Computed values

intermediate in the aqueous cleavage of the In-N bond of In(OH)F(H2O)-NHIn(OH)2(H2O) (a cluster model of InN) by H2O2 (keeping its O-O bond), 3 further explicit waters, etchant at 1 mol/L, a path on which the metal first binds the new group; at this point: with the bond whole and a new group other than water on the metal by B3LYP-D4/C-PCM → distance between the central In and the leaving N 2.220 Å
(111) surface of rhodium carrying 4.0 Br per nm² on the terrace, etch step *RhBr2 + *Br → RhBr3(g) (the Rh is an adatom, and takes Br from the terrace), 0.99 nm² slab cell by RPBE//r2SCAN+rVV10 (remark: not checked against measurements; a higher saddle may lie on the way; its electronic state is in doubt; r2SCAN+rVV10's magnetism here may be an artefact; the saddle may be that of another motion) → E<sub>act</sub> 0.23 eV, E<sub>a</sub>,rev (from the adsorbed products) 0.26 eV
amorphous In-Ga-Zn-O (In:Ga:Zn = 3:2:1), H atom (neighbours In at 1.86 Å (which has 4 O), In at 2.17 Å (5 O); nearest O at 2.39 and 2.51 Å) at interstitial H (charge -1; as H on metal; nearest metals In at 1.9 Å, In at 2.2 Å, In at 2.7 Å, In at 2.8 Å and Ga at 2.9 Å) by DFT-r2SCAN (remark: such values missed their lab check, which had only other elements; a learned potential made the glass; usually not the lowest form at this charge) → ²H quadrupolar coupling constant (C_Q) 0.041 MHz, quadrupole asymmetry parameter η 0.39
a-In-Ga-O (cation ratio In:Ga = 1:2), O atom (bonded to 3 In; 3.49 Å from the defect) at interstitial H (charge -1; as H on metal; nearest metals In at 1.8 Å, In at 1.9 Å, Ga at 2.6 Å, Ga at 3.0 Å and Ga at 3.1 Å) by LAK on r2SCAN geometries (remark: such values missed their lab check; a learned potential made the glass; usually not the lowest form at this charge; includes a lasting rearrangement of the glass) → oxygen-17 quadrupolar coupling C_Q 2.60 MHz
RuOF<sub>4</sub>* dissociation to RuOF<sub>3</sub>* + F* on C<sub>2</sub>H<sub>5</sub>/Ru(0001) with 4.9 C<sub>2</sub>H<sub>5</sub> species/nm², slab cell with a surface area of 1.02 nm² by harmonic transition-state theory on RPBE//rev-vdW-DF2 (remark: the layer has a lower arrangement that the search missed; the layer rearranges into a higher form than its reference, and a lower one may exist; the search may have missed a lower arrangement of the layer; the barrier may be far too high, as the top wasn't joined to the reactant; any barrier to entering the layer is left out; no saddle, as the path falls straight to the products; may be too fast, as any rise to the separated fragments isn't counted) → common logarithm of the reaction probability per surface collision from the gas phase at 300 °C, layer blocking not included 0.0
unsaturated bond on a Si atom bonded to three O atoms, close to the interface of SiO<sub>2</sub> on Si(001), 3.1 Å into the amorphous SiO2 from interface 1, total charge 0, reaction: Si• + NH3 → Si-NH2 + H by HISS + transition-state theory with a kT/h prefactor (remark: one path at one site in one model; the bonds that change differ from those named; the products have a lower arrangement; not checked against measurements) → log10 k<sub>r</sub> (s⁻¹, ZPE-corrected, T = 125 °C) 6.6, log10 k<sub>r</sub> (s⁻¹, ZPE-corrected, T = 400 °C) 9.4
rhombohedral FOY (R-3m), point defect K<sub>i</sub> by DFT-r2SCAN (remark: this charge state isn't settled) → closest potassium–fluorine distance, charge state -2 2.35 Å, closest potassium–fluorine distance, charge state -3 2.35 Å
monoclinic HfO<sub>2</sub> (P2<sub>1</sub>/c), point defect Te<sub>O</sub>, charge +1, spin 1/2, on the O site with 3 Hf at a mean 2.08 Å, about C1 symmetry, nucleus: O with 3 Hf at 2.04 to 2.29 Å, 2.63 Å from the atom with the most spin by DFT-HSE06 (remark: this charge is never the stable one) → ¹⁷O isotropic hyperfine coupling constant -24.1 MHz, ¹⁷O anisotropic HFCC A<sub>aniso</sub> (A∥ = A<sub>iso</sub> + 2A_aniso) -16.6 MHz, nuclear quadrupole coupling constant of ¹⁷O -0.63 MHz, η 0.63, spin-up minus spin-down electron count in the atom's Voronoi cell 0.103 electrons, l = 0 projected spin population in the atom's PAW sphere 0.003 electrons
reaction Zr(CH<sub>3</sub>CH(CH<sub>2</sub>)CH<sub>3</sub>)F<sub>3</sub>* → ZrF<sub>3</sub>* + CH<sub>3</sub>CH(CH<sub>2</sub>)CH<sub>3</sub>* on Al-terminated D023-ZrAl<sub>3</sub>(110) by harmonic transition-state theory on optB88-vdW//rev-vdW-DF2 (remark: the same calculation in rev-vdW-DF2 missed its lab check on barriers) → log10 of the forward rate constant in s⁻¹ at 200 °C 0.4, log10 of the forward rate constant in s⁻¹ at 300 °C 2.6, log10 of the forward rate constant in s⁻¹ at 400 °C 4.2, log₁₀(k_−1/s⁻¹), reverse step, per site with θ = 1 for each reacting adsorbate, T = 300 °C 5.5
gas-phase dissociation V(NtBu)Cl3⁻ → V(NtBu)Cl2 + Cl⁻ by ωB97M-V//ωB97X-D3(BJ) (remark: not checked against measurements; the double hybrid and the other functionals disagree) → ΔE<sub>diss</sub>(0 K) 2.75 eV
Q³ α-cristobalite SiO<sub>2</sub>(101) surface (4.9 SiOH nm⁻²), band of the Si-O stretch of OH bonded to Hf and Si (one mode per cell) at the reacting site after the step Hf-O-H* + SiH3(NiPr2) → Hf-O-SiH3* + HNiPr2 (earlier: HfCl4 binds at O-H and loses Cl as HCl, then H2O replaces the grafted group's Cl with OH, releasing HCl (three times)), 1.6 nm² per periodic cell by DFT-PBEsol (remark: not checked against measurements; the product may have lower forms; rough, from few k-points) → total in-plane IR intensity per cell (both components added) 260 km/mol
rhombohedral AlLaO<sub>3</sub> (R-3c), H<sub>i</sub>–Hf<sub>Al</sub> pair, charge +1, C1 symmetry, local vibrational mode: the 3rd highest of 4 by DFT-r2SCAN (remark: may depend on the cell's size and k-points) → proportion of the vibrational mode's kinetic energy localised on the hydrogen of the defect 0.32, squared amplitude of the normalised mass-weighted eigenvector on a nearby O atom (highest value among 5 such atoms) 0.18, fraction of the mode's kinetic energy on a nearby O atom (2nd largest contribution among 5 such atoms) 0.12, squared amplitude of the normalized mass-weighted eigenvector on a nearby O atom (3rd largest value among 5 such atoms) 0.08, fraction of the mode's kinetic energy on a nearby O atom (4th largest contribution among 5 such atoms) 0.08, fraction of the mode's kinetic energy on a nearby O atom (5th largest contribution among 5 such atoms) 0.07
β-Si3N4 (P63/m), Ge on Si's site next to Hf on Si's site, charge -1, spin 1/2, about C1 symmetry, nucleus: Si with 4 N at 1.68 to 1.78 Å, 2.89 Å from the atom with the most spin, the higher in isotropic coupling's size of 2 such by DFT-HSE06 (remark: this charge is never the stable one; the isotropic part lacks core polarization) → ²⁹Si isotropic hyperfine coupling constant 1.79 MHz, axial component b of the ²⁹Si hyperfine tensor (A∥ = a + 2b) -6.75 MHz
Ti (P6<sub>3</sub>/mmc), migration of the S interstitial, direction of maximum diffusivity, lying in (001), in 1 bar H<sub>2</sub>S + 1 bar H<sub>2</sub>, extrapolated from the dilute limit ignoring compound formation by r2SCAN + harmonic transition-state theory (remark: not checked against measurements; beyond the dilute limit, so only a formal value) → log₁₀[Φ/(atoms m⁻¹ s⁻¹)] at 100 °C 29.6, log₁₀[Φ/(atoms m⁻¹ s⁻¹)] at 400 °C 25.3, log₁₀[Φ/(atoms m⁻¹ s⁻¹)] at 800 °C 23.5
amorphous In-Zn oxide (In:Zn = 1:5), Zn atom (bonded to 4 O; 3.59 Å from the defect) at interstitial H (charge +1; as a hydroxyl; nearest metals Zn at 2.4 Å, Zn at 2.5 Å, Zn at 2.5 Å, Zn at 2.6 Å and Zn at 2.6 Å) by DFT-r2SCAN (remark: such values missed their lab check; a learned potential made the glass; includes a lasting rearrangement of the glass) → QCC C_Q for Zn-67 12.4 MHz, quadrupole asymmetry parameter η 0.40
gas-phase dissociative electron attachment e⁻ + YH(tBu)2 → Y(tBu)2 + H⁻ by B2GP-PLYP-D3(BJ)//ωB97X-D3(BJ) (remark: not checked against measurements) → thermochemical threshold E<sub>th</sub>(0 K) 2.49 eV
Si, Li<sub>i</sub>–Pt<sub>Si</sub> pair, net magnetization 0 μB (q = +1), 1 μB (q = 0) by DD-r2SCAN (remark: the spin is unsure) → donor level (1+/0) above E<sub>v</sub> 0.48 eV, donor level (1+/0) below E<sub>c</sub> 0.67 eV
the gas-phase protolysis WCl6 + CH3SH → W(CH3S)Cl5 + HCl by transition-state theory with Eckart tunneling on r2SCAN-D4//ωB97X-D3(BJ) (ωB97X-V for some structures) (remark: the same calculation in ωB97M-V missed its lab check on rates) → decadic logarithm of the reaction rate constant in cm³ per molecule per second at 100 °C in the high-pressure limit -25.6, decadic logarithm of the reaction rate constant in cm³ per molecule per second at 200 °C in the high-pressure limit -23.1, decadic logarithm of the reaction rate constant in cm³ per molecule per second at 300 °C in the high-pressure limit -21.5, decadic logarithm of the reaction rate constant in cm³ per molecule per second at 400 °C in the high-pressure limit -20.3
SiH<sub>3</sub>Cl adsorbate on RuSi(110) in the CsCl structure, terminated by both Ru and Si, carrying 7.2 preadsorbed Cl per nm², slab cell with a surface area of 0.97 nm² by r2SCAN+rVV10//rev-vdW-DF2 (remark: the same calculation in rev-vdW-DF2 missed its lab check on clean surfaces; the layer rearranges into a higher form than its reference, and a lower one may exist; an adsorbed state may be short-lived; it may split as it lands) → shift in adsorption energy vs. the clean surface (positive if weaker) 0.97 eV
oxygen vacancy (V_O) in amorphous indium gallium zinc oxide with In:Ga:Zn = 10:1:1, N = 177 atoms, sample 1, E<sub>F</sub> − E<sub>CBM</sub> = 0, with respect to ½O<sub>2</sub> by DFT-HSE06 (remark: a learned potential made the glass; not checked against measurements) → defect formation energy at the lowest-energy site, q = +2 1.06 eV
Zn_Ga substituent at a Ga dangling-bond site with three N back-bonds near the Si<sub>3</sub>N<sub>4</sub>/polar-GaN interfaces, at a depth of 0.6 Å in GaN, measured from interface 1 between its Ga face (0001) and Si<sub>3</sub>N<sub>4</sub> by HISS (remark: one site in one model; a hybrid's energy for a metal is a doubtful reference; not checked against measurements) → passivation reaction energy (negative if exothermic) exchanging atoms with hcp Zn and α-Ga (Fermi level at mid-gap of GaN) 0.45 eV
α-Al<sub>2</sub>O<sub>3</sub>(0001) bearing 15.3 bridging OH per nm² (hydroxylated), reaction O-TaCl4* + H2O → O-TaCl3(OH)* + HCl (co-reactant's ligand exchange; following O-H* + TaCl5 → O-TaCl4* + HCl; the grafted Ta is bonded to one O and two OH of the surface), A<sub>cell</sub> = 1.37 nm² by HSE06-D3(BJ)//r2SCAN+rVV10 → vacuum-referenced LUMO level of the slab after the step and desorption of any gaseous product -3.00 eV
4H-SiC (P63mc), interstitial Rh, 4H polytype, charge 0, spin 1/2, about C1 symmetry, nucleus: C with 4 Si at 1.81 to 2.03 Å and 1 Rh at 2.18 Å, 3.34 Å from the atom with the most spin by r2SCAN on HSE06 geometries (remark: in a test radical the isotropic part was over 25% off the all-electron value) → ¹³C Fermi contact term a 4.90 MHz, dipolar ¹³C hyperfine coupling constant T (A∥ = a<sub>iso</sub> + 2T) 3.83 MHz
the reaction SiH2Cl2* → SiHCl2* + H* on Ni/Si-terminated NiSi(111) precovered with 1.3 iPr-amd per nm², 1.54 nm² cell, iPr-amd: N,N'-diisopropylacetamidinate by rev-vdW-DF2 (remark: not checked against measurements) → surface reaction energy ΔE, each adsorbate in its own cell -1.05 eV
ordered Hf<sub>0.5</sub>Zr<sub>0.5</sub>O<sub>2</sub> (P-1), point defect Zn<sub>Hf</sub>, alloy with an ordered atomic arrangement by DFT-r2SCAN (remark: this charge state isn't settled) → net atomic charge of Zn from Bader analysis, defect charge state +2 1.42 e, net atomic charge of Zn from Bader analysis, defect charge state +1 1.39 e
hydroxylated hexagonal La2O3(0001), with 10.0 OH per nm², surface O atom (bonded to H and 3 La, and to Mo of the adsorbate; donating an H bond to Cl; 0.1 Å below the adsorbate-free surface's top heavy atom) beside intact adsorbed MoO2Cl2, coverage 0.83 per nm² by r2SCAN ΔSCF on r2SCAN+rVV10 geometries (remark: its lab check passed, but had no case like this; one of several forms of this termination; the surface is metastable, as it has a lower form; partly dissociated, with a bond stretched by over 18%; the substrate's O line converged slowly; a bond of the surface opens; a little less sure, as it converged slowly) → O 1s CLS relative to the substrate component 2.46 eV, O 1s final-state shift vs. the substrate line 1.16 eV
gas-phase dissociative electron attachment e⁻ + SeMe(OSiMe3) → SeMe + OSiMe3⁻ by CCSD(T)//ωB97X-D3(BJ) (remark: not checked against measurements) → thermochemical threshold E<sub>th</sub>(0 K) -0.16 eV
Al<sub>3</sub>N<sub>4</sub>Y (Cm), point defect Cd<sub>Y</sub>, alloy with an ordered atomic arrangement by r2SCAN with HSE06 band edges (remark: the host's gap may be too narrow; this method missed its lab check) → acceptor level (0/1−) above E<sub>v</sub> 1.22 eV, acceptor level (0/1−) below E<sub>c</sub> 2.49 eV
CH<sub>3</sub>OH on the (001) face of Al/Cu-terminated η2-CuAl in the b < c < a setting by r2SCAN+rVV10//rev-vdW-DF2 (remark: the same calculation in rev-vdW-DF2 missed its lab check on binding energies) → adsorption free energy in the harmonic approximation at 200 °C and 10 Pa 0.09 eV, adsorption free energy in the harmonic approximation at 300 °C and 10 Pa 0.33 eV, adsorption free energy in the harmonic approximation at 400 °C and 10 Pa 0.56 eV
Li<sub>2</sub>Sn<sub>5</sub> (P4/mbm), r2SCAN lattice parameters and atomic positions by LAK + Boltzmann transport with a constant mean free path (remark: the same calculation in r2SCAN missed its lab check) → apparent charge-carrier density from the modulus of the mean Hall constant at 295 K 27.4 ×10²² cm⁻³, μ<sub>Hall</sub>/ℓ (T = 295 K, MFP ℓ in nm) 0.212 cm2/V·s
the gas-phase dissociation Cu(nacnac)(CNMe) → Cu(CNMe) + nacnac, CNMe: methyl isocyanide, nacnac: N,N'-dimethyl-2,4-pentanediiminato by B2GP-PLYP-D3(BJ)//ωB97X-D3(BJ) (remark: not checked against measurements; spin-contaminated) → bond dissociation energy at 0 K 4.69 eV
3.6 O atoms nm⁻² on initially bare CoSi<sub>2</sub>(111) ending in a Si-Co-Si trilayer, 1.10 nm² slab cell by r2SCAN+rVV10 (remark: a rebuilt layer, which a real surface needn't reach; from a provisional projection) → average O–Si ICOHP of added O bonded to 2 Si -8.02 eV, mean oxygen–silicon bond order (ICOBI) for added oxygen bound to 2 Si 0.73